1. Ag1 Ba1 C3 N3 in P4/nmm, tetragonal: r2SCAN volume 19.0 Å³/atom
2. Eu1 Ir5 in P6/mmm, hexagonal: r2SCAN volume 17.4 Å³/atom
3. WSeBr4 in P-1: r2SCAN+rVV10 calculated band gap 1.33 eV
4. K1 Na1 Ni2 O4 in C2/m, monoclinic: r2SCAN+U largest atomic moment 1.01 μB, magnetisation 0.00 T, lead of parallel spins over the best other order -5 meV per magnetic atom
5. Fe7 N1 Rh1 in P4/mmm, tetragonal: r2SCAN net moment 2.35 μB/atom
6. Ge4 Rb2 Sr1 in R3m, rhombohedral, temperature: 900, doping: 19: a relaxation time of 10 fs in r2SCAN with spin-orbit coupling peak power factor with electrons at 900 K for 10 fs 53.6 μW/(cm K²), peak power factor with holes at 900 K for 10 fs 48.8 μW/(cm K²)
7. As2 Cu1 Mn2 Na1 in Amm2, orthorhombic: r2SCAN energy of formation -0.46 eV/atom
8. Ba1 Ge1 Mn2 Te1 in I4mm, tetragonal: HSE06 calculated band gap 0.55 eV
9. Rh2CoGe in I4/mmm: PBEsol energy of formation -0.26 eV/atom
10. Bi1 Eu1 Ge1 O6 in P312, trigonal: r2SCAN+rVV10 volume 13.1 Å³/atom
11. Gd2 I2 Sn1 in P-3m1, trigonal: r2SCAN+rVV10 calculated band gap 0.12 eV
12. Hg1 K4 P2 in R-3m, rhombohedral: HSE06 calculated least direct gap 1.77 eV
13. B5 Co3 Fe1 V1 in P2₁/m, monoclinic: r2SCAN volume 8.0 Å³/atom
14. Hg₂Ru₂O₇ pyrochlore: r2SCAN calculated band gap 0.08 eV
15. K1 Mn1 Te2 in I-4m2, tetragonal: HSE06 net moment 0.00 μB/atom
16. TlCdF₃ (thallium cadmium trifluoride) in I4/mcm, tetragonal: HSE06 calculated band gap 4.86 eV